First-principles data

HCOOH on 1 ML Cl-capped Si(111) (one Cl atop each top Si), intact molecule, surface coverage 0.87 nm^-2 by rev-vdW-DF2//r²SCAN+rVV10 (remark: not checked against measurements) -> binding energy to the surface (negative if bound) -0.18 eV
transition state for the gas-phase protolysis reaction Hf(OH)3Cl + H2O → Hf(OH)4 + HCl, S = 0 pathway by ωB97X-D3(BJ) -> magnitude of the imaginary wavenumber 192 cm-1, sum of Hirshfeld charges on the atoms of the first reactant 0.03 e
amorphous InGaZnO_x (In/Ga/Zn molar ratio 1/3/2), Ga atom (neighbours O at 1.81, 1.82 and 1.86 Å; H at 1.67 Å; nearest metal Zn at 2.85 Å; 1.67 Å from the defect) at an O vacancy holding one H (charge +1; as H on metal; the missing O was bonded to 2 Ga and 1 Zn; nearest metals Ga at 1.8 Å, Ga at 1.9 Å, Zn at 2.2 Å, Ga at 2.9 Å and Zn at 3.4 Å) by LAK on r²SCAN geometries (remark: such values missed their lab check; a learned potential made the glass; the sign means little, as η is near 1) -> ⁷¹Ga QCC (C_Q) 12.6 MHz, EFG asymmetry parameter η 0.95
reaction of aqueous OH⁻ and N(CH3)4⁺ with Si(SiH3)(OH)2-H that breaks its Si-H bond (a cluster representing silicon), 3 additional explicit water molecules, 1 M preassociated etchant, associative pathway by PBE0-D3(BJ)/SMD//B3LYP-D4 (remark: this method missed its lab check; the change with temperature is unreliable) -> log10 of the pseudo-first-order Eyring rate constant per bond in s⁻¹ at 80 °C and 1 mol/L preassociated etchant 6.0
zinc blende ZnS, Cr at an interstitial site (Cr_i) by hybrid DFT (HSE06) (remark: a lower state may be missing; this method missed its lab check on levels) -> zero-phonon line for electron capture in charge state +2 2.34 eV, Franck–Condon shift for electron capture at charge +2 0.88 eV, peak emission energy Eem for electron capture at charge +2 (if radiative) 1.45 eV, emission FWHM at room temperature for electron capture in charge state +2 0.52 eV
bare Cu2O(111), surface O atom (bonded to Cu, and to C and Al of the adsorbate; 0.7 Å above the adsorbate-free surface's top heavy atom) beside reacted AlMe3 (split into CH3Al (on O), CH3 (on O) and CH3CuO (with CuO from the slab, with no bond to the surface)), coverage 0.81 per nm² by PBEsol ΔSCF on r²SCAN+rVV10 geometries (remark: its lab check passed, but had no case like this; another termination may be more stable; the surface is metastable, as it has a lower form; includes a rearrangement of the slab; other products may be lower) -> binding energy Eb of the oxygen 1s level with respect to the vacuum level of the surface without adsorbates (calibrated to one measured line) 536.96 eV, O 1s core-level shift with respect to the substrate line 0.95 eV
AlP:Ge (F-43m, N_Ge = 7.6×10²⁰ cm⁻³, 3.12% of P sites), periodic doping, neutral charge state, lattice vectors held at pristine r2SCAN values, -43m symmetry at the dopant, SOC off by HSE06 on r²SCAN geometries (remark: not checked against measurements; another form is close in energy, and other methods may prefer it; its carriers are neither clearly free nor bound; the valence band edge is ill-defined) -> mean energy of the majority-spin Ge p level in the valence band (above the valence band edge) -0.29 eV, bottom of the majority-spin Ge p level in the valence band (above the valence band edge) -0.29 eV, top of the majority-spin Ge p level in the valence band (above the valence band edge) -0.29 eV, filling of the majority-spin Ge p level in the valence band 100 %, share on Ge of the majority-spin Ge p level in the valence band 33 %
4H-SiC [P63mc], Al on Si's site next to B on C's site, 4H polytype, charge +4, C3v symmetry, local vibrational mode: the 2nd highest of 2, mostly of atoms other than the defect's B, in a phonon gap by RPBE at r²SCAN's lattice (remark: its lab check passed, but had no case like this) -> harmonic vibrational frequency 666 cm-1
the second transition state in the aqueous cleavage of the Sn-N bond of SnF3-NHSn(OH)3 (a cluster model of the oxidised surface of a nitride of Sn) by F⁻, 3 further explicit waters, etchant at 1 mol/L, a path on which the metal first binds the new group; at this point: Sn-O forms and Sn-N breaks by B3LYP-D4/C-PCM -> Sn(central)–N(leaving) bond length 3.229 Å, magnitude of the imaginary wavenumber 86 cm-1, r(Sn–O, forming) 2.287 Å, angle between the forming bond and the leaving-group bond 136 °
otherwise H-terminated Ge(110), band of the Ge-H stretch of GeH bonded to three Ge (one mode per cell) beside the reacting site before the step PH3(g) → PH2* + H* (at two bonded surface atoms (bare Ge and bare Ge)), 1.4 nm² surface cell by rev-vdW-DF2 -> harmonic frequency 1924 cm-1
amorphous In-Ga-Zn oxide (In:Ga:Zn = 3:1:1), In atom (bonded to 5 O and 1 H; to 6 O without the defect; 2.17 Å from the defect) at an O vacancy holding one H (charge +1; as H on metal; the missing O was bonded to 2 In, 1 Ga and 1 Zn; nearest metals Ga at 1.7 Å, In at 2.2 Å, In at 2.3 Å, Zn at 2.7 Å and Ga at 3.2 Å) by DFT (r2SCAN) (remark: such values missed their lab check, which had only other elements; a learned potential made the glass; includes a lasting rearrangement of the glass) -> QCC C_Q for In-115 232 MHz, EFG asymmetry parameter η 0.53
monoclinic HfO2 [P21/c], As on O's site, threefold O site, charge +5, As relaxed off the site, like an interstitial beside a vacancy, no free-carrier scattering, 1e20 defects/cm³, averaged over directions by HSE06 (partly with r²SCAN force constants) + T-matrix and Boltzmann transport (remark: the same calculation in r2SCAN missed its lab check on dopants that give free carriers; the host's anharmonic force constants fit less well than usual) -> phonon thermal conductivity at room temperature with the defect's mass mismatch but unchanged force constants 12.5 W m⁻¹ K⁻¹
NH2 adsorbed on bare Cu(110), coverage 0.93 per nm², intact by RPBE (remark: the same calculation in r2SCAN+rVV10 missed its lab check) -> binding energy to the surface (negative if bound) -2.55 eV
amorphous InGaZnO4 with a surface OH density of 6.9 nm⁻², band of the Si-H stretch of SiH2 bonded to N and O (the higher in wavenumber of 2 such; one mode per cell) at the reacting site before the step O-SiH2(NHtBu)* + H2O → O-SiH2(OH)* + tBuNH2 (earlier: SiH2(NHtBu)2 binds at O-H and loses NHtBu as tBuNH2), 1.2 nm² surface cell by DFT (PBEsol) (remark: such values missed their lab check in r2SCAN+rVV10; one small patch, and a learned potential made the glass) -> harmonic frequency 2176 cm-1
reaction Ni(tmeda)(C2H5)Cl* + H* → Ni(tmeda)Cl* + C2H6* on Al-terminated Ni2Al3(10-11), tmeda: tetramethylethylenediamine by harmonic transition-state theory on RPBE//rev-vdW-DF2 -> log10 of the backward rate constant in site⁻¹ s⁻¹ at 300 °C and unit coverages -8.6
intermediate of the gas-phase ligand exchange Rh(hfac)(CO)2 + AlCl3 → RhCl(CO)2 + Al(hfac)Cl2, singlet, with both the old and the new bonds; hfac: hexafluoroacetylacetonate by PW6B95-D3(BJ)//ωB97X-D3(BJ) (remark: not checked against measurements) -> ΔH(298 K) relative to separated reactants -111.2 kJ/mol
amorphous In-Zn mixed oxide with a molar In-to-Zn ratio of 2:1, Zn atom (bonded to 5 O; 3.10 Å from the defect) at an O vacancy with one H 2.7 Å away (charge -1; as H on metal; the missing O was bonded to 3 In and 1 Zn; the metals nearest to the vacant site are In at 1.5 Å, In at 2.1 Å, Zn at 2.2 Å, In at 2.4 Å and In at 3.7 Å) by LAK on r²SCAN geometries (remark: such values missed their lab check; a learned potential made the glass; it may ionize in a larger cell; metals trap two of the electrons, and in HSE06 such forms are almost never as stable as charge +1) -> C_Q(⁶⁷Zn) -23.5 MHz
clean TiN(100), Al atom (in C4H10Al; bonded to 2 C, and to N and Ti of the surface) of the adsorbed product of the step AlEt3 → AlEt2* + Et*, surface coverage 0.86 nm⁻² by r²SCAN on r²SCAN+rVV10 geometries (remark: the product may have lower forms) -> Bader charge on Al in the ground state 1.84 e, net Bader charge of the core-ionized aluminum atom, core-hole charge included 1.43 e, gain in QTAIM electron population of the adsorbate due to the core hole (exaggerates the charge transfer) 1.08
Te-substituted 2H-WSe2 (P63/mmc, 2.08% of Se replaced, N_Te = 6.7×10²⁰ cm⁻³), layered bulk, neutral dopants in a periodic supercell, undoped r2SCAN+rVV10 lattice parameters, without SOC by TASK on r²SCAN+rVV10 geometries (remark: not checked against measurements) -> computed band gap Eg of the undoped host 1.395 eV, computed energy gap between the highest occupied and lowest unoccupied bands of the doped cell on the k-point mesh 1.372 eV
SiH2I2 adsorbed on Co/Si-terminated CoSi(100) precovered with 5.1 I per nm², 1.17 nm² cell by rev-vdW-DF2 (remark: it may split as it lands; the search may have missed a lower arrangement of the layer) -> intra-adsorbate I–Si bond length 2.46 Å, longest Si–H bond in the adsorbed species 1.49 Å
hydroxylated α-cristobalite SiO2(101) (single silanols, 4.9 OH/nm²), reaction O-WF5* + tBuOH → O-WF4(OtBu)* + HF (co-reactant's ligand exchange; following O-H* + WF6 → O-WF5* + HF; the grafted W is bonded to one O of the surface), cell area 1.63 nm² by r²SCAN+rVV10 (remark: charges from the smooth valence density) -> Bader charge on the reacting W atom in the transition state 3.31 e, Bader charge on the reacting F atom in the transition state -0.73 e, Bader charge on the reacting O atom in the transition state -1.10 e, Bader charge on the reacting H atom in the transition state 0.72 e
amorphous In-Ga-Zn oxide (In:Ga:Zn = 4:2:3), O atom (neighbours In at 2.10 Å (which has 5 O), In at 2.15 Å (5 O), In at 2.21 Å (5 O), In at 2.52 Å (6 O); 2.56 Å from the defect) at an O vacancy (charge 0; the missing O was bonded to 3 In; nearest metals In at 1.5 Å, In at 2.1 Å, In at 2.5 Å, Zn at 2.8 Å and Zn at 3.3 Å), 1 eV broadening, energy scale calibrated to ZnO's measured peak by r²SCAN with a full core hole (remark: not checked against measurements; a learned potential made the glass) -> O K-edge XANES peak height (absolute cross section, peak 1 of 4) 0.68 Mb, peak absorption cross section at the oxygen K edge (2nd peak out of 4) 0.68 Mb, O K-edge XANES peak cross-section (peak 3 of 4) 0.62 Mb, absolute height of the 4th of 4 oxygen K-edge XAS peaks 0.43 Mb
polar orthorhombic (Pca21) HfO2 with Sr on 6.25% of the cation sites and compensating vacancies on 3.12% of the O sites, (001) film at -2% biaxial strain, one quasi-random Hf30Sr2O62 cell, lowest unconstrained path found for polarization reversal in 32 formula units by HSE06 on r²SCAN+rVV10 geometries -> computed bandgap energy (at the transition state) 5.26 eV
alpha-Al2O3, complex formed by substitutional Cl on the O site and substitutional Y on the Al site (ClO–YAl), charge +2, spin 1/2, about C1 symmetry, nucleus: Y with 9 O at 2.07 to 3.01 Å and 1 Cl at 2.55 Å, part of the defect, 4.1 Å from the atom with the most spin by hybrid DFT (HSE06) (remark: the isotropic part lacks core polarization) -> isotropic hyperfine constant a of yttrium-89 -9.14 MHz, A_dip(⁸⁹Y) (A∥ = A_iso + 2A_dip) -2.94 MHz
aqueous [WOCl2(OH)(H2O)2]/[WCl2(OH)3(H2O)]⁻ redox couple by LC-ωPBE-D3(BJ)/SMD//B3LYP-D4 with no outer waters and a literature proton hydration energy (remark: the same calculation in ωB97M-V/SMD missed its lab check; the method's mean absolute error on like measurements is 0.44 V) -> standard reduction potential vs. SHE -0.60 V
Si-Si bond breaking by HF in the presence of H3O⁺ in water for silicon modeled as a SiH2F-SiH3 cluster, 3 additional explicit water molecules, 1 M preassociated etchant, associative pathway by LC-ωPBE-D3(BJ)/SMD//B3LYP-D4 (remark: this method missed its lab check; in ωB97M-V/SMD it lies below a neighboring minimum, so is no barrier from that side) -> first transition-state free energy with respect to infinitely separated reactants (silicon–fluorine bond formation and hydrogen transfer, 25 °C) 43.0 kJ/mol
rock salt Zn0.67Mg0.33O with Ti on 4.17% of the cation sites and compensating vacancies on 4.17% of the cation sites, stress-free, one quasi-random Zn28Mg16Ti2O48 cell by DFT (PBEsol) (remark: not checked against measurements) -> lattice constant a 4.247 Å
amorphous InGaZnO_x (In/Ga/Zn molar ratio 1/3/6), Zn atom (bonded to 4 O; to 5 O without the defect; 2.36 Å from the defect) at an O vacancy (charge 0; the missing O was bonded to 1 Ga and 3 Zn; nearest metals Ga at 1.6 Å, Zn at 1.6 Å, Zn at 2.1 Å, Zn at 2.4 Å and Ga at 3.4 Å) by LAK on r²SCAN geometries (remark: such values missed their lab check; a learned potential made the glass) -> C_Q(⁶⁷Zn) 40.2 MHz
amorphous In-Ga oxide (In:Ga = 2:1), O atom (bonded to 3 In and 1 Ga; 3.19 Å from the defect) at an O vacancy (charge 0; the missing O was bonded to 2 In and 1 Ga; nearest metals In at 1.7 Å, Ga at 1.9 Å, In at 2.4 Å, In at 3.4 Å and In at 3.4 Å) by DFT (r2SCAN) (remark: not checked against measurements; a learned potential made the glass; it may ionize in a larger cell; with the core hole its sign may differ) -> initial-state O 1s core-level shift (CLS) from the mean O binding energy in the defect-free film 0.31 eV, defect-induced initial-state shift in the O 1s binding energy of the same atom 0.17 eV
MgAl2O4 spinel [Fd-3m, cubic], Ni at an interstitial site (Ni_i) by DD-RSH-CAM (remark: a lower state may be missing; this method missed its lab check on levels) -> FWHM at room temperature of the luminescence from hole capture by a centre of charge +1 0.92 eV
interstitial H in amorphous Sn-Zn oxide (Sn:Zn = 1:1), 155-atom sample no. 5 by HSE06 (relaxed in HSE06) + transition-state theory with r²SCAN prefactors (remark: a learned potential made the glass; the activation energy is too high, to judge by measurements on In-Ga-Zn oxides) -> Ea of defect diffusion in charge state +1, 100–400 °C 1.18 eV, log₁₀(D₀ / cm² s⁻¹) for charge state +1, 100–400 °C -1.8
tetragonal BaTiO3, substitutional Cd on the Ba site (CdBa) by DFT (r2SCAN) (remark: the perfect host is probably unstable at 0 K) -> nearest-neighbour distance dNN of Cd (neighbour: O), charge +2 2.29 Å, off-center displacement of Cd (charge state +2) 0.48 Å, nearest-neighbour distance dNN of Cd (neighbour: O), charge 0 2.35 Å, off-center displacement of Cd (charge state 0) 0.55 Å